crystal & symmetry & theory & density [g/cm³] & energy above competing phases [meV/atom] \\
\hline
PbLaO2(NO3) & Cm & vdW-DF-cx & 6.06 & 43 \\